Computed values

barium strontium cobalt oxide BaSrCo2O5 in Pmmm, #47
functional: r²SCAN+U
enthalpy of formation: -2.04 eV per atom